DFT results

Q: What does linear response in r2SCAN give for Mg5Ga2 [Ibam, no. 72]?
A: The λ is 0.40.